DFT results

Task: estimate the r2SCAN meta-GGA result for vacancy-mediated Zr diffusion in trigonal ditantalum carbide in P-3m1, #164 (replacing tantalum, with a tantalum-site vacancy as its partner).
Answer: m_Zr, lowest-energy state 0.2 Bohr magnetons, ground-state relaxation volume 1.0 Å³ and shortest Zr-C distance in the lowest-energy state 2.28 angstrom